Calculations on an isolated slab with 8 metal-atom layers built from bulk ferroelectric Pca21 ZrO2 in the (110) orientation (c-axis polarization, NH-for-O substitution on both sides of the slab (3 per side, cell area 37 Å²)) with r2SCAN+rVV10 (remark: not checked against measurements; sensitive to the arrangement of H) yield an effective CN in cation plane 1, counted from the surface of higher vacuum energy of 5.2, an effective CN in cation plane 2, counted from the surface of higher vacuum energy of 5.9, an effective CN in cation plane 3, counted from the surface of higher vacuum energy of 6.8, an effective CN in cation plane 4, counted from the surface of higher vacuum energy of 6.6, an effective CN in cation plane 5, counted from the surface of higher vacuum energy of 6.5 and an effective CN in cation plane 6, counted from the surface of higher vacuum energy of 6.8.
Calculations on an isolated slab with 5 metal-atom layers built from bulk ferroelectric Pca21 HfO2 in the (111) orientation (top and bottom surfaces each with 3 adsorbed NH3 per 45 Å² cell, polar direction c) with r2SCAN+rVV10 (remark: not checked against measurements) yield an effective CN in cation plane 1, counted from the surface toward which the polarization points of 6.3, an effective CN in cation plane 2, counted from the surface toward which the polarization points of 6.7, an effective CN in cation plane 3, counted from the surface toward which the polarization points of 6.7, an effective CN in cation plane 4, counted from the surface toward which the polarization points of 6.7 and an effective CN in cation plane 5, counted from the surface toward which the polarization points of 6.6.